First-principles data

We ran B3LYP-D4/C-PCM with no outer waters on the aqueous species Pt(C2O4)2²⁻ (square planar, singlet, ligand bound by 4 carboxyl O; ligand, in any protonation state: oxalate) and found that its Pt–O coordination distance for the bound carboxyl group is 2.029 angstrom.
We ran B3LYP-D4/C-PCM with no outer waters on aqueous [Pt(C2H3O2)(OH)3(H2O)2] (octahedral, singlet, ligand bound by 1 carboxyl O; ligand, in any protonation state: acetate) and found that its Pt–O coordination distance for the bound carboxyl group is 2.065 angstrom, its minimum Pt–OH bond distance is 1.958 angstrom, its length of the longest platinum–hydroxide bond is 1.975 angstrom, its shortest platinum–water bond length is 2.091 angstrom and its max. platinum–water bond length r(Pt–Ow) is 2.108 angstrom.